[PBEsol+D3] Na2ZnSnO4 (010) in C2/m, no. 12, 4.7 Å film: VBM depth below vacuum = 3.9 eV
[GGA-PBE] ordered Hg0.2Zn0.8Se0.8Te0.2 (100) in Imm2, no. 44, 4.2 Å film: surface energy γ = 0.2 J m-2